DFT results

DFT-HSE06 gives SrCuZnGe2 (space group #119) a C33 of 131.5 GPa, a C44 of 56.69 GPa, a Hill-averaged Poisson ratio of 0.206, a polycrystalline P-wave velocity of 4.669 km/s, a transverse elastic wave velocity in the polycrystal of 2.840 km/s and an elastic Debye temperature θD of 347.1 K.
LDA+SOC gives KLaBr4 (space group #123) a C33 of 40.74 GPa, a C44 of 7.91 GPa, a Hill-averaged Poisson ratio of 0.315, a polycrystalline P-wave velocity of 3.285 km/s, a transverse elastic wave velocity in the polycrystal of 1.708 km/s and an elastic Debye temperature θD of 180.6 K.
DFT-HSE06 predicts that Sc5Co4Si (space group P4/mmm) has a C33 of 172.1 GPa, a C44 of 78.04 GPa, a maximum local spin moment of 1.648 Bohr magnetons, a Hill-averaged Poisson ratio of 0.187, a polycrystalline P-wave velocity of 6.057 km/s and a transverse elastic wave velocity in the polycrystal of 3.759 km/s.
DFT-PBEsol gives Ti4InO3 (space group #194) (using the Ti4InN3 cell parameters) a C33 of 281.5 GPa, a C44 of 125.2 GPa, a Hill-averaged Poisson ratio of 0.313, a polycrystalline P-wave velocity of 6.899 km/s, a transverse elastic wave velocity in the polycrystal of 3.602 km/s and an elastic Debye temperature θD of 530.3 K.
DFT-r2SCAN gives In4NAs3 (space group P3m1) a C33 of 129.0 GPa, a C44 of 23.54 GPa, a Hill-averaged Poisson ratio of 0.326, a Vickers hardness (empirical model) of 3.867 GPa, a polycrystalline P-wave velocity of 4.144 km/s and a transverse elastic wave velocity in the polycrystal of 2.104 km/s.
DFT-r2SCAN predicts that Ir4Mg3Si (space group #139) (using the Ir4Zn3Si cell parameters) has a C33 of 377.3 GPa, a C44 of 130.4 GPa, a Hill-averaged Poisson ratio of 0.276, a polycrystalline P-wave velocity of 5.525 km/s, a transverse elastic wave velocity in the polycrystal of 3.075 km/s and an elastic Debye temperature θD of 430.6 K.
DFT-PBEsol gives SrAl2S4 (space group I422) a C33 of 126.7 GPa, a C44 of 25.24 GPa, a Hill-averaged Poisson ratio of 0.241, a polycrystalline P-wave velocity of 5.105 km/s, a transverse elastic wave velocity in the polycrystal of 2.983 km/s and an elastic Debye temperature θD of 347.4 K.
DFT-r2SCAN gives Ti3NbRu2 (space group #123) a C33 of 263.1 GPa, a C44 of 84.03 GPa, a Hill-averaged Poisson ratio of 0.303, a polycrystalline P-wave velocity of 6.175 km/s, a transverse elastic wave velocity in the polycrystal of 3.283 km/s and an elastic Debye temperature θD of 438.8 K.